crystal  symmetry  method  enthalpy of formation [eV atom⁻¹]
Hf2As2S  P-3m1, #164  DFT (PBE)  -0.77